Simulation summary

Compound; System; Theory; Remark; Result
W(110) (clean surface); "bis(cyclopentadienyl)dimethylhafnium adsorbed on a full inhibitor layer of bis(dimethylamino)dimethylsilane (bound by SiMe2(NMe2)2 → SiC4H12N* + C2H6N*; 1.3 per nm²), 1.48 nm² supercell"; r2SCAN+rVV10; -; "shortest H···H distance between the molecule and an inhibitor 2.10 Å; z(Hf, precursor) − z(top heavy atom, undisturbed layer) 3.2 Å; Bader charge of the adsorbate -0.02 e"
a-HfO2 (6.7 OH/nm²); "methoxo(methyl)bis(methylcyclopentadienyl)hafnium adsorbed on a full inhibitor layer of trimethoxy(propyl)silane (bound by Si(nPr)(OMe)3 + H* → SiC5H13O2* + CH4O; 2.5 per nm²), 1.19 nm² supercell"; r2SCAN+rVV10; one patch of a glass that a learned potential made; "shortest H···H distance between the molecule and an inhibitor 2.08 Å; z(Hf, precursor) − z(top heavy atom, undisturbed layer) 1.8 Å; Bader charge of the adsorbate 0.01 e"
amorphous Si3N4 with 4.3 NH2 and 4.3 NH per nm²; "bis(ethylcyclopentadienyl)ruthenium adsorbed on a full inhibitor layer of 2,2,6,6-tetramethyl-3,5-heptanedione (enol) (bound by Hthd + NH2* → C11H19O2* + NH3; 1.7 per nm²), 1.16 nm² cell"; r2SCAN+rVV10; "one patch of a glass that a learned potential made; the slab has a lower form"; "shortest H···H distance between the molecule and an inhibitor 2.15 Å; z(Ru, precursor) − z(top heavy atom, undisturbed layer) 2.1 Å; Bader charge of the adsorbate 0.00 e"
Mo(110) (clean surface); "Mo(C6H6)2 adsorbed on a full inhibitor layer of bis(dimethylamino)dimethylsilane (bound by SiMe2(NMe2)2 → SiC6H17N2* + ½ H2; 2.0 per nm²), 1.54 nm² supercell"; r2SCAN+rVV10; -; "shortest H···H distance between the molecule and an inhibitor 2.17 Å; z(Mo, precursor) − z(top heavy atom, undisturbed layer) 2.0 Å; Bader charge of the adsorbate 0.00 e"
a-Al2O3 (7.2 OH/nm²); "bis(cyclopentadienyl)dihydridomolybdenum adsorbed on a full inhibitor layer of acetylacetone (enol) (bound by Hacac + OH* → C5H7O2* + H2O; 3.6 per nm²), less one molecule per cell,, 1.11 nm² supercell"; r2SCAN+rVV10; "one patch of a glass that a learned potential made; the slab has a lower form"; "shortest H···H distance between the molecule and an inhibitor 2.16 Å; z(Mo, precursor) − z(top heavy atom, undisturbed layer) 1.5 Å; Bader charge of the adsorbate 0.02 e"
clean TiN (100) facet; "bis(ethylbenzene)molybdenum adsorbed on a full inhibitor layer of aniline (bound by aniline → C6H6N* + ½ H2; 4.5 per nm²), less one molecule per cell,, 1.78 nm² supercell"; r2SCAN+rVV10; -; "shortest H···H distance between the molecule and an inhibitor 2.19 Å; z(Mo, precursor) − z(top heavy atom, undisturbed layer) 2.2 Å; Bader charge of the adsorbate 0.28 e"
SiOCH model surface of methylated a-SiO2 (2.8 Si-CH3/nm², 1.4 OH/nm²); "(1-ethyl-1,4-cyclohexadiene)(ethylbenzene)ruthenium adsorbed on a full inhibitor layer of bis(dimethylamino)dimethylsilane (bound by SiMe2(NMe2)2 + H* → SiC4H12N* + C2H7N; 0.7 per nm²), 1.45 nm² supercell"; r2SCAN+rVV10; "one patch of a glass that a learned potential made; the slab may have a lower form"; "shortest H···H distance between the molecule and an inhibitor 2.22 Å; z(Ru, precursor) − z(top heavy atom, undisturbed layer) 0.5 Å; Bader charge of the adsorbate 0.02 e"
bare Ru(0001); "(cyclopentadienyl)tris(dimethylamido)hafnium adsorbed on a full inhibitor layer of isopropanol (bound by iPrOH → C3H7O* + ½ H2; 3.8 per nm²), 1.57 nm² cell"; r2SCAN+rVV10; -; "shortest H···H distance between the molecule and an inhibitor 2.21 Å; z(Hf, precursor) − z(top heavy atom, undisturbed layer) 3.8 Å; Bader charge of the adsorbate 0.00 e"
bare Co(0001); "bis(ethylcyclopentadienyl)ruthenium adsorbed on a full inhibitor layer of butanethiol (bound by BuSH → C4H9S* + ½ H2; 6.1 per nm²), 1.47 nm² cell"; r2SCAN+rVV10; -; "shortest H···H distance between the molecule and an inhibitor 2.26 Å; z(Ru, precursor) − z(top heavy atom, undisturbed layer) 4.0 Å; Bader charge of the adsorbate 0.00 e"
Cu2O(100) with 5.6 bridging OH/nm² (model of native copper oxide); "bis(ethylcyclopentadienyl)ruthenium adsorbed on a full inhibitor layer of butanethiol (bound by BuSH + OH* → C4H9S* + H2O; 5.6 per nm²), less one molecule per cell,, 1.43 nm² supercell"; r2SCAN+rVV10; -; "shortest H···H distance between the molecule and an inhibitor 2.22 Å; z(Ru, precursor) − z(top heavy atom, undisturbed layer) 1.4 Å; Bader charge of the adsorbate 0.01 e"
amorphous WO3 with 4.1 OH/nm² (model of the native oxide on W); "tricarbonyl(trimethylenemethane)ruthenium adsorbed on a full inhibitor layer of (dimethylamino)trimethylsilane (bound by SiMe3(NMe2) + H* → SiC3H9* + C2H7N; 2.7 per nm²), 1.46 nm² supercell"; r2SCAN+rVV10; one patch of a glass that a learned potential made; "shortest H···H distance between the molecule and an inhibitor 2.30 Å; z(Ru, precursor) − z(top heavy atom, undisturbed layer) 2.1 Å; Bader charge of the adsorbate 0.00 e"
Cu(111) (clean surface); "tricarbonyl(2,3-dimethylbutadiene)ruthenium adsorbed on a full inhibitor layer of butylphosphonic acid (bound by BuPO3H2 → PC4H10O3* + ½ H2; 5.4 per nm²), less one molecule per cell,, 1.48 nm² supercell"; r2SCAN+rVV10; the reference layer relaxed to a lower form; "shortest H···H distance between the molecule and an inhibitor 2.16 Å; z(Ru, precursor) − z(top heavy atom, undisturbed layer) 2.5 Å; Bader charge of the adsorbate -0.01 e"
hydroxylated m-ZrO2(-111) slab carrying 4.5 bridging OH per nm²; "tetrakis(dimethylamido)hafnium adsorbed on a full inhibitor layer of butylphosphonic acid (bound by BuPO3H2 + OH* → PC4H10O3* + H2O; 4.5 per nm²), 1.33 nm² supercell"; r2SCAN+rVV10; the reference layer relaxed to a lower form; "shortest H···H distance between the molecule and an inhibitor 2.10 Å; z(Hf, precursor) − z(top heavy atom, undisturbed layer) 1.8 Å; Bader charge of the adsorbate 0.02 e"
Pt(111) (clean surface); "tetrakis(dimethylamido)hafnium adsorbed on a full inhibitor layer of butanethiol (bound by BuSH → C4H9S* + ½ H2; 5.4 per nm²), less one molecule per cell,, 1.67 nm² supercell"; r2SCAN+rVV10; -; "shortest H···H distance between the molecule and an inhibitor 2.15 Å; z(Hf, precursor) − z(top heavy atom, undisturbed layer) 1.1 Å; Bader charge of the adsorbate 0.03 e"
amorphous MoO3 with 4.1 OH per nm² (a model of molybdenum's native oxide); "tricarbonyl(trimethylenemethane)ruthenium adsorbed on a full inhibitor layer of (dimethylamino)trimethylsilane (bound by SiMe3(NMe2) + H* → SiC3H9* + C2H7N; 2.7 per nm²), 1.46 nm² cell"; r2SCAN+rVV10; one patch of a glass that a learned potential made; "shortest H···H distance between the molecule and an inhibitor 2.25 Å; z(Ru, precursor) − z(top heavy atom, undisturbed layer) 1.9 Å; Bader charge of the adsorbate 0.00 e"
bare C54-TiSi2(001); "tetrakis(dimethylamido)hafnium adsorbed on a full inhibitor layer of butanal (bound by butanal → C4H7O* + H*; 3.8 per nm²), less one molecule per cell,, 1.57 nm² cell"; r2SCAN+rVV10; "the inhibitors move aside, over an unknown barrier; the slab has a lower form"; "shortest H···H distance between the molecule and an inhibitor 2.19 Å; z(Hf, precursor) − z(top heavy atom, undisturbed layer) 1.4 Å; Bader charge of the adsorbate 0.00 e"